Computed values

amorphous InGaZnO4 (cooled at 3 K/ps), In atom (neighbours O at 2.09, 2.14, 2.16, 2.21, 2.22 and 2.22 Å; nearest metal Ga at 3.00 Å), defect-free, quenched sample 8 / r2SCAN ΔSCF (remark: not checked against measurements; a learned potential made the glass) / In 3d binding energy relative to the average for indium in the defect-free film -0.35 eV
Cu (111), bare, HfCl4 adsorbed on a full inhibitor layer of butylamine (bound by BuNH2 → C4H10N* + ½ H2; 6.1 per nm²), 1.48 nm² cell / r2SCAN+rVV10 / d_min(Hf_molecule–H_inhibitor) 2.92 Å / precursor Hf height relative to the top of the undisturbed layer (highest heavy atom) 3.7 Å / q_Bader of the adsorbed molecule -0.01 e
single Cd adatom on a free-standing h-BN monolayer containing a divacancy / r2SCAN+rVV10 (remark: not checked against measurements; leaving the opening costs more) / through-sheet diffusion barrier from where the atom lands 0.03 eV
reaction CoCp2* → Co(cyclo[CCHCHCHCH])(Cp)* + H* on Al/Co-terminated CoAl(110) / harmonic transition-state theory on r2SCAN+rVV10//rev-vdW-DF2 (remark: the same calculation in rev-vdW-DF2 missed its lab check on barriers; the slab's lower magnetic state isn't used) / log10 γ at 300 °C, γ = reaction probability per gas-surface collision 0.0
TiO2 in the α-PbO2 structure with 1 Ti replaced by Ca and 1 oxygen vacancy in a cell of 12 formula units, lowest arrangement found, stress-free / r2SCAN+rVV10 (remark: this method missed its lab check; the rutile cell is partly reconstructed; the rutile cell can't hold a distortion that may lower it; the α-PbO2-type cell is partly reconstructed; these methods wrongly put other TiO2 phases below rutile; the α-PbO2-type cell's phonons weren't tested) / total energy referenced to the rutile polymorph -47.2 meV per formula unit
amorphous In-Ga oxide (In:Ga = 2:1), O atom (bonded to 1 In and 3 Ga at 1.96 to 2.28 Å), defect-free, quenched sample 1 / HSE06 on r2SCAN geometries (remark: such values missed their lab check; a learned potential made the glass; the sign means little, as η is near 1) / ¹⁷O quadrupole coupling constant (C_Q) -1.97 MHz
SiO2 in P3121, α-quartz structure, in shear on (11-20) along [0001], other stresses relaxed / r2SCAN (remark: the indices depend on the axes' setting, which may be turned 180° about c from the usual one) / shortest Si–O bond length at peak stress among bonds present in the unstrained crystal 1.6 Å / longest Si-O distance at maximum stress among pairs that are neighbours in the undeformed lattice 1.62 Å
thulium-doped tetragonal Hf0.5Zr0.5O2 (space group P42/nmc) with Tm on 18.8% of its cation sites and compensating vacancies on 4.69% of its O sites, stress-free, one quasi-random Hf13Zr13Tm6O61 cell / r2SCAN+rVV10 (remark: not checked against measurements; nearer to cubic than to tetragonal; 4f levels left out) / calculated E_gap (counting any defect levels) 4.4 eV
amorphous 1:2:1 indium-gallium-zinc oxide, Ga atom (bonded to 4 O at 1.82 to 1.91 Å) (the lower in coupling of 2 such), defect-free, quenched sample 1 / r2SCAN with semicore states (remark: such values missed their lab check; a learned potential made the glass) / ⁷¹Ga C_Q 23.6 MHz
gas-phase dissociative ionization e⁻ + SiMe2(SiMe3) → SiMe2⁺ + SiMe3 + 2 e⁻ / B2GP-PLYP-D3(BJ)//ωB97X-D3(BJ) (remark: not checked against measurements) / thermochemical onset at 0 K 10.05 eV
gas-phase dissociative electron attachment e⁻ + AlH2(OMe) → AlH2 + OCH3⁻ / PBE0-D3(BJ)//ωB97X-D3(BJ) (remark: not checked against measurements) / thermochemical onset at 0 K 3.26 eV
a regular Si-O bond near the interface of SiO2 on Si0.75Ge0.25(001) strained to Si, 0.8 Å into the amorphous SiO2 from interface 1, total charge 0, reaction: Si-O + H2 → Si-H + H-O / RPBE + transition-state theory with a kT/h prefactor (remark: one path at one site in one model; not checked against measurements) / log10 kf (kf in s⁻¹, ZPE-corrected) at 125 °C -27.1 / log10 kf (kf in s⁻¹, ZPE-corrected) at 400 °C -10.5 / log10 k_−1 (k_−1 in s⁻¹, reverse step, ZPE-corrected) at 125 °C 6.3 / log10 k_−1 (k_−1 in s⁻¹, reverse step, ZPE-corrected) at 400 °C 9.2
organosilica glass (SiCOH) with equimolar CH3 and Si (model composition Si22C22O33H66), reaction Si-O + NH3 → Si-NH2 + H-O of one molecule with one Si-O bond, at one 1.65 Å bond picked for a low transition state and for a low product, with the attacked Si bonded to 3 O and 1 C, and the leaving O to 2 Si at an angle of 128° to the bond / r2SCAN+rVV10 (remark: the glass is a bond-switching model) / ZPE correction to the energy of the unreacted molecule next to the bond (relative to the free gas and bare glass) 0.06 eV / ZPE correction to the barrier measured from the separated reactants (free gas and empty glass) 0.08 eV / ΔZPE of reaction (vs. free molecule + bare glass) 0.08 eV
reaction Ni(tmeda)Cl2* → NiCl2* + tmeda* on Ni-terminated δ-Ni2Si(100) (axes b < a < c), tmeda: tetramethylethylenediamine / RPBE//rev-vdW-DF2 (remark: may be bound too weakly, as this method favours another spin; the path may rise further; only an estimate, as no saddle converged) / activation energy (Ea) relative to the adsorbed reactant state 0.24 eV / saddle-point energy with respect to the gaseous reactant -0.65 eV
wurtzite-type Al0.67Sc0.33N with calcium substituted on 2.08% and titanium on 2.08% of the cation sites, stress-free, one quasi-random Al30Sc16TiCaN48 cell / r2SCAN+rVV10 / clamped static relative permittivity perpendicular to the c axis 9.69 / static dielectric constant along c at fixed strain 13.45
amorphous HfO2 with 6.7 OH per nm², reaction [C2H3O2]* + HfCl4 → Cl* + [C2H3O2]HfCl3* at a full inhibitor layer of acetic acid (bound by AcOH + OH* → C2H3O2* + H2O; 6.7 per nm²), less one molecule per cell,, 1.19 nm² cell, gas at 10 Pa / transition-state theory on r2SCAN+rVV10 (remark: not checked against measurements; an unconfirmed saddle; in the adsorbed product the ligand only bridges to the surface; one patch of a glass that a learned potential made; with estimated vibrations) / log10 kr (reverse reaction, kr in s⁻¹) at 250 °C 0.8
an O vacancy near the interface of amorphous HfO2 on amorphous InGa3Zn2O8, 2.5 Å into the amorphous InGa3Zn2O8 from interface 1, at a site bonded to 2 Ga + 1 In / HISS (remark: one site in one model; shallow levels aren't counted; includes a wider rearrangement of the stack; a lower structure may be missing) / stable defect charge at EF − EV = 0, with EV that of a-InGa3Zn2O8 2 e / stable charge state with the Fermi level at the conduction band minimum of a-InGa3Zn2O8 0.00 e
the aqueous cleavage of the Si-O bond of SiH3-OSiH3 (a cluster model of hydrogen silsesquioxane) by HF with H3O⁺, 3 further explicit waters, etchant at 1 mol/L, its parts already together, an alternative to the lowest path found, associative path / LC-ωPBE-D3(BJ)/SMD//B3LYP-D4 (remark: this method missed its lab check; rough, as a constrained structure stands in for a saddle) / Δ‡G at 25 °C (greatest increase from the reactants or any preceding local minimum) 61.5 kJ/mol
aqueous half-reaction [VOF2(OH)(H2O)2] + H⁺ + e⁻ ⇌ [VOF2(H2O)3] / ωB97M-V/SMD//B3LYP-D4 with no outer waters (remark: this method missed its lab check; the method's mean absolute error on like measurements is 0.49 V) / standard reduction potential E° versus the standard hydrogen electrode 1.17 V
gaseous TaCl5, name: tantalum pentachloride / binary-encounter-Bethe (BEB) theory on Hartree-Fock orbitals with an ωB97M-V threshold (remark: not checked against measurements; Hartree-Fock's electronic state may differ from DFT's) / total electron impact ionisation cross-section at 12 eV 0.135 Å² / total electron impact ionisation cross-section at 15 eV 1.55 Å² / total electron impact ionisation cross-section at 20 eV 6.11 Å² / total electron impact ionisation cross-section at 30 eV 12.2 Å² / total electron impact ionisation cross-section at 50 eV 17.2 Å² / total electron impact ionisation cross-section at 70 eV 18.2 Å²
gas-phase ion-pair formation e⁻ + CoCp(CO) → Co(CO)⁺ + Cp⁻ + e⁻ / PBE0-D3(BJ)//ωB97X-D3(BJ) (remark: not checked against measurements) / thermochemical onset at 0 K 8.90 eV
gas-phase ligand-exchange reaction SiBr4 + SiH2Cl2 → SiBr3Cl + SiH2BrCl / ωB97X-D3(BJ) / S(products) − S(reactants) at 298 K and 1 bar 18.9 J/(mol K) / zero-point energy correction to the reaction enthalpy 0.1 kJ/mol
reaction SiFI2(g) + e⁻ → SiI2⁺(g) + F(g) + 2e⁻ / B2GP-PLYP-D3(BJ)//ωB97X-D3(BJ) (remark: not checked against measurements) / thermochemical onset at 0 K 13.28 eV
intralayer In interstitial in free-standing monolayer InSe / r2SCAN+rVV10 (remark: the same atoms are lower as another defect; such values missed their lab check) / (+/0) CTL above the VBM 1.31 eV / (+/0) CTL below the CBM 0.76 eV / Fermi-level position of the +1/0 charge-state transition, with the vacuum level as zero -4.96 eV / (0/−) CTL above the VBM 1.81 eV / (0/−) CTL below the CBM 0.27 eV / Fermi-level position of the 0/-1 charge-state transition, with the vacuum level as zero -4.46 eV
Heusler ScCu2Ga in Fm-3m, r2SCAN structure / LAK / resistivity–mean free path product, constant-λ approximation 13.7 ×10⁻¹⁶ Ω m²
V_O in a-In-Ga-O (In:Ga = 3:1), mean over 6 sites with 4 In around the O site / HSE06 (remark: a learned potential made the glass; probably too shallow; leaves out levels buried in the valence band; some of its traps are shallow in r2SCAN, and may ionise in a larger cell) / occupied Kohn-Sham defect level with respect to the conduction band edge, charge 0 -0.83 eV
CuAu-I ordered InGaAs2 in P-4m2, interstitial Be, an ordered alloy, in the lowest form on its migration path / r2SCAN (remark: a rival form or path lies close; not checked against measurements) / P_min (q = +2, EF at VBM), lowest principal value of the elastic dipole tensor Pij (P > 0 for expansion) 1.8 eV / intermediate principal value of the elastic dipole tensor (positive = expansive) for charge state +2, Fermi level at the VBM 6.1 eV / P1 in the +2 charge state for EF = Ev (elastic dipole principal values ordered P1 ≥ P2 ≥ P3, positive for dilatation of the crystal) 6.1 eV
pair of neutral Ti and As atoms in vacuum, lowest electronic state found, head-on collision, by centre-of-mass energy / scalar-relativistic PBE0 (remark: not checked against measurements) / apsis of the collision at 1000 eV 0.535 Å / apsis of the collision at 3000 eV 0.3733 Å
gaseous RuMe3, name: trimethylruthenium / ωB97M-V without VV10//ωB97X-D3(BJ) (remark: not checked against measurements) / mean electronic polarisability at zero frequency 12.8 Å^3
gaseous MoCpH(CO)2, name: dicarbonyl(cyclopentadienyl)hydridomolybdenum / ωB97M-V//ωB97X-D3(BJ) (remark: a ground state's spin is unsure) / weight of Mo-centered 4d orbitals in the vertical-ionization hole orbital 75 % / weight of C-centered 2p orbitals in the vertical-ionization hole orbital 14 % / weight of O-centered 2p orbitals in the vertical-ionization hole orbital 9 % / r_rms of the orbital vacated on vertical ionisation 1.7 Å
Nb2CAs MAX phase, r2SCAN structure / PBEsol / ρλ along the a axis at constant λ 13.7 ×10⁻¹⁶ Ω m² / ρλ along the c axis at constant λ 10.7 ×10⁻¹⁶ Ω m² / resistivity scaling figure of merit ρλ (constant-λ approximation, from orientation-averaged σ) 12.5 ×10⁻¹⁶ Ω m²
pair of neutral Ca and Sb atoms in vacuum, lowest electronic state found, the interaction energy over the bare nuclei's repulsion / scalar-relativistic r2SCAN (remark: not checked against measurements) / screening function at r = 1.2 Å 0.00655 / screening function at r = 1.3 Å 0.00486 / screening function at r = 1.4 Å 0.00355 / screening function at r = 1.5 Å 0.00259 / screening function at r = 1.6 Å 0.00188 / screening function at r = 1.8 Å 0.000965